We ran DFT-r2SCAN on tetragonal ZrRuCoP2 (space group I-4m2) and found that its resistivity at 300 K is 31.4 μΩ cm.
We ran r2SCAN+SOC on monoclinic La2CuAl3 (space group Cm) and found that its formation energy is -0.45 eV per atom.
When tetragonal Ba2PtAgN (space group P4/mmm) is calculated with WC, the volume is 25.0 Å³ per atom.
We ran GFN1-xTB (tight binding) on rhombohedral Al5P2As2Bi (space group R3m) (-1.5% biaxial strain parallel to (0001)) and found that its volume is 23.7 Å³ per atom.